Calculated properties

Task: estimate the r²SCAN+rVV10 result for the etch step (*N)3SiF + HCl(g) → (*N)2SiClF + *NH (HCl breaking the Si-N back bond) on Si₃N₄ (amorphous, surface NH₂: 4.3 nm⁻², surface NH: 4.3 nm⁻²) (central Si with r(Si–F) = 1.61 Å and r(Si–N) = 1.74, 1.74, 1.75 Å before reaction, scissile bond 1.74 Å, A_cell = 1.16 nm²) (remark: a proton is already shared or passed in the adsorbed state; one patch of a glass that a learned potential made; one site of one small amorphous model; the surface is metastable, as it has a lower form).
Answer: zero-point correction to the adsorption energy before reaction 0.15 eV